With DFT (PBEsol), we obtain for CoPdB2 in P2_1/c, monoclinic an average bond length from Pd to its 7 closest atoms of 2.267 Å.